* ZrTiAs (I4/mmm): r2SCAN minimum eigenvalue of the electron-phonon resistivity tensor ρe-ph at 300 K 15.22 uOhm cm
* NaGa₂Al₂ (I4/mmm): PBEsol minimum eigenvalue of the electron-phonon resistivity tensor ρe-ph at 300 K 7.43 uOhm cm, electrical resistivity anisotropy ratio (max/min) 3.84, electron-phonon resistivity at 77 K in the Ziman approximation 1.42 uOhm cm, phonon-limited temperature coefficient of resistivity α (300 K) 0.37 % per K, Drude relaxation time at 300 K 17.8 fs, PBEsol plasma energy 5.27 eV
* lutetium monogermanide (Cmcm): PBEsol minimum eigenvalue of the electron-phonon resistivity tensor ρe-ph at 300 K 10.83 uOhm cm, electrical resistivity anisotropy ratio (max/min) 6.11, electron-phonon resistivity at 77 K in the Ziman approximation 3.67 uOhm cm, phonon-limited temperature coefficient of resistivity α (300 K) 0.36 % per K, Drude relaxation time at 300 K 13.0 fs, PBEsol plasma energy 4.17 eV
* SrPdGe₂ (Cmcm): r2SCAN minimum eigenvalue of the electron-phonon resistivity tensor ρe-ph at 300 K 21.56 uOhm cm, electrical resistivity anisotropy ratio (max/min) 3.37, phonon-limited resistivity at 77 K from the Ziman formula (r2SCAN) 6.49 uOhm cm, r2SCAN phonon-limited TCR at 300 K 0.347 % per K, Drude relaxation time at 300 K (r2SCAN) 6.2 fs, unscreened plasma frequency ωp from the r²SCAN functional 4.91 eV
* KCu8Se2 (Cmmm): PBEsol minimum eigenvalue of the electron-phonon resistivity tensor ρe-ph at 300 K 14.71 uOhm cm, electrical resistivity anisotropy ratio (max/min) 7.63, electron-phonon resistivity at 77 K in the Ziman approximation 4.58 uOhm cm, phonon-limited temperature coefficient of resistivity α (300 K) 0.352 % per K, Drude relaxation time at 300 K 19.3 fs, PBEsol plasma energy 3.20 eV
* YScAl2 (Fm-3m): PBEsol minimum eigenvalue of the electron-phonon resistivity tensor ρe-ph at 300 K 27.95 uOhm cm, electrical resistivity anisotropy ratio (max/min) 1.00, electron-phonon resistivity at 77 K in the Ziman approximation 4.77 uOhm cm, phonon-limited temperature coefficient of resistivity α (300 K) 0.36 % per K, Drude relaxation time at 300 K 18.0 fs, PBEsol plasma energy 3.12 eV
* Ni₃InSnS₂ (R3̄m): PBEsol minimum eigenvalue of the electron-phonon resistivity tensor ρe-ph at 300 K 21.09 uOhm cm, electrical resistivity anisotropy ratio (max/min) 2.66, electron-phonon resistivity at 77 K in the Ziman approximation 4.17 uOhm cm, phonon-limited temperature coefficient of resistivity α (300 K) 0.37 % per K, Drude relaxation time at 300 K 13.3 fs, PBEsol plasma energy 3.72 eV
* PtAu (R3̄m): PBEsol minimum eigenvalue of the electron-phonon resistivity tensor ρe-ph at 300 K 3.18 uOhm cm, electrical resistivity anisotropy ratio (max/min) 1.37, electron-phonon resistivity at 77 K in the Ziman approximation 0.76 uOhm cm, phonon-limited temperature coefficient of resistivity α (300 K) 0.347 % per K, Drude relaxation time at 300 K 26.5 fs, PBEsol plasma energy 6.89 eV
* LaSn (Cmcm): r2SCAN minimum eigenvalue of the electron-phonon resistivity tensor ρe-ph at 300 K 31.81 uOhm cm, electrical resistivity anisotropy ratio (max/min) 5.81, phonon-limited resistivity at 77 K from the Ziman formula (r2SCAN) 12.37 uOhm cm, r2SCAN phonon-limited TCR at 300 K 0.345 % per K, Drude relaxation time at 300 K (r2SCAN) 9.6 fs, unscreened plasma frequency ωp from the r²SCAN functional 2.89 eV
* C49 titanium disilicide (Cmcm): r2SCAN minimum eigenvalue of the electron-phonon resistivity tensor ρe-ph at 300 K 13.06 uOhm cm, electrical resistivity anisotropy ratio (max/min) 2.86, phonon-limited resistivity at 77 K from the Ziman formula (r2SCAN) 1.02 uOhm cm, r2SCAN phonon-limited TCR at 300 K 0.438 % per K, Drude relaxation time at 300 K (r2SCAN) 26.0 fs, unscreened plasma frequency ωp from the r²SCAN functional 3.32 eV [experiment: TiSi2 (Fddd): plasma energy 4.2 eV (optical)]
* Ti₂W₃Ni (P4/mmm): PBEsol minimum eigenvalue of the electron-phonon resistivity tensor ρe-ph at 300 K 17.29 uOhm cm, electrical resistivity anisotropy ratio (max/min) 1.32, electron-phonon resistivity at 77 K in the Ziman approximation 3.03 uOhm cm, phonon-limited temperature coefficient of resistivity α (300 K) 0.36 % per K, Drude relaxation time at 300 K 10.1 fs, PBEsol plasma energy 5.07 eV
* BaAg₂GaAs (I4mm): PBEsol minimum eigenvalue of the electron-phonon resistivity tensor ρe-ph at 300 K 22.35 uOhm cm, electrical resistivity anisotropy ratio (max/min) 1.03, electron-phonon resistivity at 77 K in the Ziman approximation 4.46 uOhm cm, phonon-limited temperature coefficient of resistivity α (300 K) 0.35 % per K, Drude relaxation time at 300 K 12.3 fs, PBEsol plasma energy 4.21 eV
* zirconium silicon telluride (P4/nmm): PBEsol minimum eigenvalue of the electron-phonon resistivity tensor ρe-ph at 300 K 16.42 uOhm cm, electrical resistivity anisotropy ratio (max/min) 4.31, electron-phonon resistivity at 77 K in the Ziman approximation 2.62 uOhm cm, phonon-limited temperature coefficient of resistivity α (300 K) 0.39 % per K, Drude relaxation time at 300 K 49.1 fs, PBEsol plasma energy 2.12 eV
* Li₃H₂ (R3̄m): r2SCAN minimum eigenvalue of the electron-phonon resistivity tensor ρe-ph at 300 K 11.33 uOhm cm
* YZnGa (P63mc): PBEsol minimum eigenvalue of the electron-phonon resistivity tensor ρe-ph at 300 K 13.67 uOhm cm, electrical resistivity anisotropy ratio (max/min) 3.83, electron-phonon resistivity at 77 K in the Ziman approximation 2.89 uOhm cm, phonon-limited temperature coefficient of resistivity α (300 K) 0.36 % per K, Drude relaxation time at 300 K 39.6 fs, PBEsol plasma energy 2.61 eV
* LiNi₄Sn₅ (P6̄m2): PBEsol minimum eigenvalue of the electron-phonon resistivity tensor ρe-ph at 300 K 7.27 uOhm cm, electrical resistivity anisotropy ratio (max/min) 13.50, electron-phonon resistivity at 77 K in the Ziman approximation 1.90 uOhm cm, phonon-limited temperature coefficient of resistivity α (300 K) 0.355 % per K, Drude relaxation time at 300 K 15.6 fs, PBEsol plasma energy 5.46 eV
* niobium monoselenide (P6̄m2): PBEsol minimum eigenvalue of the electron-phonon resistivity tensor ρe-ph at 300 K 14.10 uOhm cm, electrical resistivity anisotropy ratio (max/min) 1.94, square-wire resistivity ρ (w = 8 nm, T = 300 K) 20.4 uOhm cm
* SrOs2Si2 (I4/mmm): PBEsol minimum eigenvalue of the electron-phonon resistivity tensor ρe-ph at 300 K 16.58 uOhm cm, electrical resistivity anisotropy ratio (max/min) 3.03, electron-phonon resistivity at 77 K in the Ziman approximation 3.39 uOhm cm, phonon-limited temperature coefficient of resistivity α (300 K) 0.37 % per K, Drude relaxation time at 300 K 16.0 fs, PBEsol plasma energy 3.79 eV
* SrCu₂Ga (R3̄m): r2SCAN minimum eigenvalue of the electron-phonon resistivity tensor ρe-ph at 300 K 9.99 uOhm cm, electrical resistivity anisotropy ratio (max/min) 9.97, phonon-limited resistivity at 77 K from the Ziman formula (r2SCAN) 2.92 uOhm cm, r2SCAN phonon-limited TCR at 300 K 0.346 % per K, Drude relaxation time at 300 K (r2SCAN) 10.0 fs, unscreened plasma frequency ωp from the r²SCAN functional 5.84 eV
* Zr6RuSb2 (P-62m): r2SCAN minimum eigenvalue of the electron-phonon resistivity tensor ρe-ph at 300 K 61.20 uOhm cm
* CaHg₂ (P6/mmm): r2SCAN minimum eigenvalue of the electron-phonon resistivity tensor ρe-ph at 300 K 18.11 uOhm cm, electrical resistivity anisotropy ratio (max/min) 1.60, phonon-limited resistivity at 77 K from the Ziman formula (r2SCAN) 5.61 uOhm cm, r2SCAN phonon-limited TCR at 300 K 0.34 % per K, Drude relaxation time at 300 K (r2SCAN) 7.4 fs, unscreened plasma frequency ωp from the r²SCAN functional 5.23 eV
* HfCuGeAs (P4/nmm): PBEsol minimum eigenvalue of the electron-phonon resistivity tensor ρe-ph at 300 K 11.58 uOhm cm, electrical resistivity anisotropy ratio (max/min) 5.07, square-wire resistivity ρ (w = 8 nm, T = 300 K) 49.6 uOhm cm
* Zr₂PN (P6₃/mmc): PBEsol minimum eigenvalue of the electron-phonon resistivity tensor ρe-ph at 300 K 14.86 uOhm cm, electrical resistivity anisotropy ratio (max/min) 1.38, electron-phonon resistivity at 77 K in the Ziman approximation 1.29 uOhm cm, phonon-limited temperature coefficient of resistivity α (300 K) 0.44 % per K, Drude relaxation time at 300 K 33.2 fs, PBEsol plasma energy 3.00 eV
* LaInBi₂ (Cmcm): PBEsol minimum eigenvalue of the electron-phonon resistivity tensor ρe-ph at 300 K 24.94 uOhm cm, electrical resistivity anisotropy ratio (max/min) 2.62, electron-phonon resistivity at 77 K in the Ziman approximation 7.01 uOhm cm, phonon-limited temperature coefficient of resistivity α (300 K) 0.341 % per K, Drude relaxation time at 300 K 10.5 fs, PBEsol plasma energy 3.85 eV